phonons alone in r2SCAN, at 300 K gives hexagonal Sc$_{4}$GeN$_{3}$ [P6$_{3}$/mmc, no. 194] a r2SCAN electron mean free path at 300 K, including any spin-orbit correction of 12.1 nm and an intrinsic (phonon-limited) resistivity ρ at 300 K of 32.64 uOhm cm.
Boltzmann equation in r2SCAN, with Si's mass set to 72.6 gives rhombohedral BaSiO$_{3}$ [R-3m, no. 166] (temperature: 300, mass of: Si, mass: 72.6) an average lattice thermal conductivity at 300 K (BTE, r2SCAN) with the atomic mass of one element changed of 3.30 W/m-K, a largest eigenvalue of κ$_{lat}$ (r2SCAN, phonon BTE, T = 300 K, one element's mass altered) of 4.00 W/m-K, a lattice thermal conductivity along the least conductive direction at 300 K (BTE, r2SCAN, one element's atomic mass modified) of 2.95 W/m-K, a ratio of κ$_{ph}$ along the most conductive direction to that along the least conductive at 300 K with one element assigned a different mass (Boltzmann transport, r²SCAN meta-GGA) of 1.36, a direction-averaged κ$_{L}$ at 300 K without isotope scattering (r2SCAN phonon BTE, modified atomic mass for one element) of 3.31 W/m-K and an average phonon linewidth-to-frequency ratio at 300 K from the r2SCAN Boltzmann transport equation with the mass of one element modified of 4.67 %.